Calculated properties

In$_2$O$_3$ (Ia-3) doped with molybdenum to 4.8×10²⁰ cm⁻³ (1.56% of the indium sites), periodic supercell, dopant charge state q = 0, site next to 6 O, undoped r2SCAN cell parameters, site point group -3, SOC not included | TASK on r²SCAN geometries (remark: not checked against measurements; another form is close in energy, and other methods may prefer it; dopant states pin the Fermi level, so the carrier count is an estimate) | net magnetic moment per dopant 2.93 μB | spin magnetic moment at the Mo site 2.54 μB | magnetic moment on the neighbours of Mo -0.11 μB
Ce-substituted In$_2$O$_3$ (Ia-3, 6.25% of the In sublattice, dopant concentration 1.9×10²¹ cm⁻³), periodic supercell, dopant charge state q = 0, site next to 6 O, undoped r2SCAN cell parameters, site point group 2, SOC not included | HSE06 on r²SCAN geometries (remark: not checked against measurements; another form is close in energy, and other methods may prefer it; dopant states pin the Fermi level, so the carrier count is an estimate) | net magnetic moment per dopant 1 μB | spin magnetic moment at the Ce site 0.93 μB | magnetic moment on the neighbours of Ce -0.02 μB
substitutionally doped 2H-MoSe$_2$ (P63/mmc, Sb on Se, site fraction 6.25%, N_Sb = 2.0×10²¹ cm⁻³), bulk layered material, ordered neutral dopants, lattice constants fixed at pristine r2SCAN+rVV10 values, SOC neglected | LAK on r²SCAN+rVV10 geometries (remark: not checked against measurements) | net magnetic moment per dopant 0.79 μB | spin magnetic moment at the Sb site 0.11 μB | magnetic moment on the neighbours of Sb 0.30 μB
MoTe$_2$ (2H polytype, P63/mmc) containing 2.6×10²⁰ Re atoms per cm³ on 2% of its Mo lattice sites, bulk layered crystal, periodic neutral dopants, undoped r2SCAN+rVV10 lattice, site symmetry mm2, no SOC | r²SCAN on r²SCAN+rVV10 geometries (remark: not checked against measurements; another form is close in energy, and other methods may prefer it) | net magnetic moment per dopant 1 μB | spin magnetic moment at the Re site 0.48 μB | magnetic moment on the neighbours of Re 0.01 μB
4H-SiC (space group P6₃mc) in which V replaces 2.78% of the C atoms (1.3×10²¹ cm⁻³), ordered neutral dopants, h site next to 4 Si, undoped-host r2SCAN lattice, site symmetry Cs, no SOC | TASK on r²SCAN geometries (remark: not checked against measurements; another form is close in energy, and other methods may prefer it) | net magnetic moment per dopant 1 μB | spin magnetic moment at the V site 0.93 μB | magnetic moment on the neighbours of V -0.05 μB
GaN (space group P63mc) doped with 1.2×10²¹ cm⁻³ Pb (2.78% of the Ga sublattice), periodic charge-neutral doping, pristine r2SCAN lattice constants, SOC not included | TASK on r²SCAN geometries (remark: not checked against measurements) | net magnetic moment per dopant 1 μB | spin magnetic moment at the Pb site 0.23 μB | magnetic moment on the neighbours of Pb 0.64 μB
InAlP$_2$ (space group P-4m2) with 12.5% of the Al atoms replaced by C (1.4×10²¹ cm⁻³), chemically ordered alloy, supercell of neutral dopants, lattice constants from undoped r2SCAN, m dopant site, SOC not included | LAK on r²SCAN geometries (remark: not checked against measurements; another form is close in energy, and other methods may prefer it) | net magnetic moment per dopant 1 μB | spin magnetic moment at the C site 0.36 μB | magnetic moment on the neighbours of C 0.02 μB
InAlP$_2$ (space group P-4m2) with 12.5% of the In atoms replaced by Sn (1.4×10²¹ cm⁻³), non-SOC calculation, ordered alloy host at its undoped r2SCAN lattice constants, periodic neutral impurity array | r2SCAN (remark: not checked against measurements; the moment in the relaxation may come from a coarse k-mesh) | net magnetic moment per dopant 0.10 μB
HfS$_2$ in space group P-3m1 doped to 3.1×10²⁰ cm⁻³ with Re on the Hf sublattice (2.08% of sites), bulk layered material, ordered neutral dopants, lattice constants fixed at pristine r2SCAN+rVV10 values, SOC neglected | LAK on r²SCAN+rVV10 geometries (remark: not checked against measurements) | net magnetic moment per dopant 3 μB | spin magnetic moment at the Re site 2.32 μB | magnetic moment on the neighbours of Re 0.17 μB
tin-doped γ-InSe, R3m, with Sn substituting for 3.12% of the In atoms (5.3×10²⁰ /cm³), bulk layered crystal, periodic array of neutral dopants, site beside 3 Se and 1 In (in its layer's upper half, along z), at the undoped r2SCAN+rVV10 lattice, site symmetry m, no spin-orbit coupling | LAK on r²SCAN+rVV10 geometries (remark: not checked against measurements; another form is close in energy, and other methods may prefer it) | net magnetic moment per dopant 1 μB | spin magnetic moment at the Sn site 0.10 μB | magnetic moment on the neighbours of Sn 0.37 μB
SiGe (F-43m) with V on 3.12% of the Si sites (7.3×10²⁰ cm⁻³), ordered alloy, periodic array of neutral dopants, at the undoped r2SCAN lattice, no spin-orbit coupling | r2SCAN (remark: not checked against measurements) | net magnetic moment per dopant 2.49 μB | spin magnetic moment at the V site 2.11 μB | magnetic moment on the neighbours of V -0.13 μB
4H-SiC (P63mc) at a substitutional In doping level of 3.8×10²⁰/cm³ (0.781% of C lattice sites), neutral dopants periodically arranged on hexagonal sites (4 Si neighbors, symmetry 3m), undoped lattice constants from r2SCAN, SOC omitted | TASK on r²SCAN geometries (remark: not checked against measurements; another form is close in energy, and other methods may prefer it) | net magnetic moment per dopant 1 μB | spin magnetic moment at the In site 0.27 μB | magnetic moment on the neighbours of In 0.19 μB
InAlP2 (P-4m2) with C on 3.12% of the In sites (3.4×10²⁰ cm⁻³), ordered alloy, periodic array of neutral dopants, at the undoped r2SCAN lattice, site symmetry m, no spin-orbit coupling | LAK on r²SCAN geometries (remark: not checked against measurements; another form is close in energy, and other methods may prefer it) | net magnetic moment per dopant 1 μB | spin magnetic moment at the C site 0.37 μB | magnetic moment on the neighbours of C 0.03 μB
4H-SiC (P63mc) doped with oxygen to 1.3×10²¹ cm⁻³ (2.78% of the silicon sites), ordered neutral dopants, h site next to 4 C, undoped-host r2SCAN lattice, site symmetry Cs, no SOC | LAK on r²SCAN geometries (remark: not checked against measurements; another form is close in energy, and other methods may prefer it) | net magnetic moment per dopant 2 μB | spin magnetic moment at the O site 0.14 μB | magnetic moment on the neighbours of O 0.82 μB
N-site-doped AlN (P63mc, [Te]/([Te]+[N]) = 6.25%, N_Te = 3.0×10²¹ cm⁻³), periodic charge-neutral doping, pristine r2SCAN lattice constants, SOC not included | r2SCAN (remark: not checked against measurements; the structure may be peculiar to so small a cell) | net magnetic moment per dopant 1 μB | spin magnetic moment at the Te site 0.00 μB | magnetic moment on the neighbours of Te 0.23 μB
Mn-substituted InAs (F-43m, 3.12% Mn occupancy on the In site, 5.6×10²⁰ cm⁻³), periodically arranged neutral impurities, cell dimensions from r2SCAN+rVV10 for the undoped crystal, no spin-orbit interaction | LAK on r²SCAN geometries (remark: not checked against measurements) | net magnetic moment per dopant 4.04 μB | spin magnetic moment at the Mn site 4.16 μB | magnetic moment on the neighbours of Mn -0.20 μB
MgZnO$_2$ in space group Pmc2₁ doped to 2.6×10²¹ cm⁻³ with Nb on the Mg sublattice (12.5% of sites), non-SOC calculation, ordered alloy host at its undoped r2SCAN lattice constants, periodic neutral impurity array | HSE06 on r²SCAN geometries (remark: not checked against measurements; unreliable, as the coarse k-mesh may polarize the carriers falsely) | net magnetic moment per dopant 2.03 μB | spin magnetic moment at the Nb site 1.50 μB | magnetic moment on the neighbours of Nb 0.10 μB
InGaZnO$_4$ in the R3m structure with 11.1% V occupancy of the Zn positions (dopant density 1.4×10²¹ cm⁻³), Ga/Zn layer-ordered crystal, periodic neutral dopants, pristine r2SCAN cell, no SOC | r2SCAN (remark: not checked against measurements) | net magnetic moment per dopant 2 μB | spin magnetic moment at the V site 1.84 μB | magnetic moment on the neighbours of V -0.01 μB
Br-doped HfS$_2$ (P3̅m1), 5.56% Br_S, 1.7×10²¹ cm⁻³, bulk layered material, ordered neutral dopants, lattice constants fixed at pristine r2SCAN+rVV10 values, SOC neglected | TASK on r²SCAN+rVV10 geometries (remark: not checked against measurements) | net magnetic moment per dopant 0.11 μB | spin magnetic moment at the Br site 0.00 μB | magnetic moment on the neighbours of Br 0.03 μB
c-Si (Fd-3m) at a substitutional N doping level of 2.3×10²⁰ cm⁻³ (atomic fraction 0.463%), neutral dopants in a periodic supercell, lattice constants fixed at the undoped r2SCAN values, 3m site symmetry, without SOC | TASK on r²SCAN geometries (remark: not checked against measurements; another form is close in energy, and other methods may prefer it) | net magnetic moment per dopant 1 μB | spin magnetic moment at the N site 0.05 μB | magnetic moment on the neighbours of N 0.27 μB